{"formula": "La_i in a-SiN:H ([H] = 20 at.%)", "case": "+1 charge state, average over supercells", "xc": "r2SCAN", "remark": "the glass is a bond-switching model; the guest binds to a flaw of the glass in some cells", "Bader charge of La in the initial state of the migration [e]": 2.08, "net spin moment at the start of migration [μ_B]": 0, "La nearest-neighbor distance before migration [angstrom]": 2.42, "strain energy of the glass in the initial state of migration [eV]": 5.33}
{"formula": "adsorbate-free Ir (111) facet", "case": "surface Ir atom (bonded to 9 Ir, and to F of the adsorbate; level with the adsorbate-free surface's top heavy atom; one of 3 alike) beside intact adsorbed MoF6, 0.98 nm⁻² coverage", "xc": "RPBE ΔSCF on r2SCAN+rVV10 geometries", "remark": "its lab check passed, but had no case like this; partly dissociated, with a bond stretched by over 18%", "Fermi-referenced Ir 4f7/2 XPS binding energy calibrated to a single measured peak [eV]": 60.69, "Ir 4f7/2 binding energy shift relative to the substrate peak [eV]": -0.12}
{"formula": "F-43m phase of InAs with Cd-for-In substitution at 6.25% of the In positions (doping level 1.1×10²¹ cm⁻³)", "case": "neutral dopant repeated periodically, cell clamped at the dopant-free r2SCAN+rVV10 lattice, SO coupling ignored", "xc": "r2SCAN", "remark": "not checked against measurements", "dopant-induced VB edge shift (host-core reference) [eV]": 0.111, "valence-band-edge spectral weight after doping [%]": 97, "VBM weight on Cd [%]": 3.1, "ΔE_C on doping (host-core aligned) [eV]": 0.128, "conduction-band-edge spectral weight after doping [%]": 98, "Cd share of the CB edge [%]": 2.4}
{"formula": "CsCl-type RuSi(110) with one F adatom per surface cell", "case": "surface area per cell: 96 Å²", "xc": "r2SCAN", "mean Si–F bond distance across the interface between added atoms and substrate [angstrom]": 1.62}
{"formula": "amorphous InGaO_x (In/Ga = 3/1)", "case": "In atom (bonded to 6 O; 3.17 Å from the defect) at interstitial H (charge +1; as a hydroxyl; nearest metals In at 2.6 Å, In at 2.7 Å, In at 2.8 Å, In at 2.9 Å and In at 3.0 Å)", "xc": "LAK on r2SCAN geometries", "remark": "such values missed their lab check, which had only other elements; a learned potential made the glass; includes a lasting rearrangement of the glass", "¹¹⁵In nuclear quadrupole coupling constant (C_Q) [MHz]": 172}
{"formula": "am-Al2O3 with a surface OH concentration of 7.2 per nm²", "case": "F atom (bonded to Si; F-Si 1.63 Å) of intact adsorbed SiF4, 0.90 nm⁻² coverage", "xc": "r2SCAN ΔSCF on r2SCAN+rVV10 geometries", "remark": "its lab check passed, but had no case like this; one small patch, and a learned potential made the glass; the surface is metastable, as it has a lower form; a bond of the surface opens", "F 1s binding energy (referenced to the vacuum level of the adsorbate-free surface, calibrated to one measured line) [eV]": 691.25}
{"formula": "polar o-phase (Pca21) Hf0.5Zr0.5O2 (011) film with 8 layers of metal ions and vacuum on both sides", "case": "polar axis: c, cation order: alternating Hf/Zr planes, cell: 1×2 (75 Å²), adsorbates per cell: 1 OH⁻ (positive face) and 1 H⁺ (negative face)", "xc": "r2SCAN+rVV10", "remark": "not checked against measurements", "(d_1,2 − d_bulk)/d_bulk for cation planes numbered from the +P face [%]": -26.8, "(d_2,3 − d_bulk)/d_bulk for cation planes numbered from the +P face [%]": 18.0, "(d_3,4 − d_bulk)/d_bulk for cation planes numbered from the +P face [%]": -7.4, "(d_4,5 − d_bulk)/d_bulk for cation planes numbered from the +P face [%]": 5.4, "(d_5,6 − d_bulk)/d_bulk for cation planes numbered from the +P face [%]": -3.2, "(d_6,7 − d_bulk)/d_bulk for cation planes numbered from the +P face [%]": 9.3}
{"formula": "gas-phase negative ion formation via e⁻ + TeOCl2 → TeCl2⁻ + O", "xc": "CCSD(T)//ωB97X-D3(BJ)", "remark": "not checked against measurements", "E_th (thermochemical, 0 K) [eV]": 1.15}